DFT results

Formula  Symmetry  Theory  Remark  Result
lithium silver chloride LiAg₃Cl₄  P4̄3m  PET-OMat-S (machine-learned potential)  without LO-TO splitting  top zone-centre optical mode 302 1/cm
CsLuS₂O₈  C2/m  GGA-PBE  -  heat of formation -2.14 eV atom⁻¹